compound, symmetry, case, theory, remark, result
hexagonal Zn₂Ta, P6₃/mmc, "Hg_{Zn} (6-fold site), on 1 of 24 sublattice sites", DFT-HSE06, -, substitution energy 0.9 eV
tetragonal ZnAgSr₂, P4/mmm, "V_{Ag}⁰, 32 atoms per supercell", DFT-r2SCAN, -, mean radial shift ⟨Δr⟩ of the defect's first neighbours (negative if inward) 0.025 Å; max. displacement of host atoms 0.025 Å
tetragonal Hf₃Ge₂, P4/mbm, "Co_{Hf} (4-fold site), on 1 of 18 sublattice sites", BEEF-vdW, -, D(E) averaged from about 0.4 eV below to about 0.4 eV above EF 0.626 states/eV per atom; spin polarisation in the vicinity of the Fermi level -3.34 %; M_tot per cell 1.73 μ_B; highest spin magnetic moment among all atomic sites 1.627 μ_B
tetragonal tin arsenide (SnAs), I4mm, -, DFT-PBEsol, -, formation enthalpy -0.1 eV/atom
monoclinic PbGeSe₃, P2/m, -, r²SCAN+rVV10, -, D(E) averaged from about 0.4 eV below to about 0.4 eV above EF 0.444 states/eV per atom
orthorhombic In₇NP₃As₃, Imm2, "Ga_{In} (site 7 of 7), on 1 of 14 sublattice sites", PBE0, -, theoretical width of the largest electronic gap close to EF 0.948 eV; theoretical highest occupied to lowest unoccupied eigenvalue gap 0.948 eV
orthorhombic Pd₃PtMg₂, Cmmm, -, DFT-PBEsol, -, D(E) averaged from about 0.2 eV below to about 0.2 eV above EF 0.473 states/eV per atom; VRH shear modulus G 53.73 GPa; E_Hill 143.3 GPa; Poisson's ratio from the Hill-averaged bulk and shear moduli 0.334; longitudinal wave velocity of the polycrystalline aggregate 4.578 km/s; vt (polycrystal) 2.288 km/s
VCoAs, Pnma, "(001) surface, 6.8 Å film", DFT-PBEsol, -, specific surface energy 2.3 J m⁻²
tetragonal ruthenium dioxide (RuO₂), P4₂/mnm, "Ge_{Ru}, on 1 of 8 sublattice sites", r²SCAN+D3(BJ)-ATM, -, substitution energy -1.4 eV
tetragonal Co₂TiSc, P4/mmm, -, PET-OMat-S (machine-learned potential), -, C44 56.58 GPa; Poisson's ratio from the Hill-averaged bulk and shear moduli 0.326; longitudinal wave velocity of the polycrystalline aggregate 5.675 km/s; vt (polycrystal) 2.884 km/s; Debye temperature (elastic) 397.0 K
hexagonal Ti₄C₂GeSn(112̄0) surface, P6̄m2, 6.2 Å thick, DFT-HSE06, -, vacuum work function 3.4 eV
orthorhombic copper indium telluride (CuInTe₂), Pmn2₁, "(100) slab, 8.8 Å thick", DFT-PBEsol, -, E_vac − E_CBM 4.2 eV
Pt2NiCuAl6, P3m1, -, SevenNet-0 (machine-learned potential), -, bulk modulus B0 133 GPa
triclinic NbTa₃Ti₄C₈, P1̄, "Si_{C} (site 4 of 4), on 1 of 16 sublattice sites", DFT-PBEsol, -, D(E) averaged from about 0.4 eV below to about 0.4 eV above EF 0.319 states/eV per atom
rhombohedral Pt₃IrSb₈, R3̄, -, DFT-r2SCAN, -, length of lattice vector a 9.162 Å; lattice parameter c 11.28 Å
orthorhombic CrFr₂Se₂, Ibam, "In_{Cr}, on 1 of 6 sublattice sites", DFT-r2SCAN, -, D(E) averaged from about 0.4 eV below to about 0.4 eV above EF 0.328 states/eV per atom; spin polarisation in the vicinity of the Fermi level 99.43 %; M_tot per cell 21 μ_B; highest spin magnetic moment among all atomic sites 3.967 μ_B
rhombohedral Ga₄Rh₃, R3̄m, "V_{Rh}⁰ (11-fold site), 28 atoms per supercell", HISS, -, D(E) averaged from about 0.4 eV below to about 0.4 eV above EF 0.285 states/eV per atom
rhombohedral Ga₈Ni₆Mg, R3̄, -, DFT (LDA), -, D(E) averaged from about 0.4 eV below to about 0.4 eV above EF 0.324 states/eV per atom
trigonal Mg₂SeI₂, P3̄m1, -, HSE06+D3, -, V/N 29 A^3/atom
tetragonal NiPt₂Fe₃(110) surface, P4/mmm, 11.2 Å thick, DFT-HSE06, -, theoretical energy gap 0.0 eV
RuCo2Ni2, C2/m, "(100) surface, 7.2 Å film", DFT-r2SCAN, -, D(E) averaged from about 0.2 eV below to about 0.2 eV above EF 1.127 states/eV per atom; spin polarisation in the vicinity of the Fermi level -55.12 %; highest spin magnetic moment among all atomic sites 1.939 μ_B
Sc2Zr3N4, P-3m1, "Bi substituting for Sc, 1 in 8", MS-PBEl, -, D(E) averaged from about 0.4 eV below to about 0.4 eV above EF 0.347 states/eV per atom
Ga2AsSb, P21, "(001) surface, 10.9 Å film", DFT-r2SCAN, -, specific surface energy 0.4 J m⁻²
tetragonal ZnIr₂Cr(110) surface, P4/mmm, 3.8 Å thick, vdW-DF-cx, doubtful: it includes the strain energy of another functional's geometry, specific surface energy 3.4 J m⁻²
Mn, P63/mmc, "(0001) surface, 9.9 Å film", MEAM (force field), -, specific surface energy 1.3 J m⁻²
cubic Cu₂Ti₃O, P4₁32, -, r²SCAN+rVV10, -, D(E) averaged from about 0.4 eV below to about 0.4 eV above EF 0.905 states/eV per atom
orthorhombic CoAc₄Cl₅, Immm, -, DFT-r2SCAN, -, length of lattice vector a 4.105 Å; lattice parameter b 8.652 Å; lattice parameter c 17.61 Å; crystallographic density Dx 6.077 g cm⁻³; nearest-neighbor distance averaged over all atoms 3.007 Å; shortest nearest-neighbor distance 2.798 Å
cubic Cu₄AuLa, F4̄3m, "Cu_{Au}⁰, 24-atom cell, chemical potentials of the pure elements", mBEEF, doubtful: it includes the strain energy of another functional's geometry, formation energy 1.1 eV
PtZn5Co3, Imm2, -, DFT-PBEsol, -, V/N 12 A^3/atom
monoclinic CuBa₂P₂O₈(001) surface, C2/m, 13.2 Å thick, DFT-HSE06, not the ground state, highest spin magnetic moment among all atomic sites 0.768 μ_B
orthorhombic NiNbSi(100) surface, Pnma, 9.3 Å thick, DFT-r2SCAN, -, vacuum work function 3.2 eV
CsAuClF2, C2/m, -, PBEsol+D3(BJ), doubtful, hole eff. mass (directional harmonic avg.) 3.369 m_0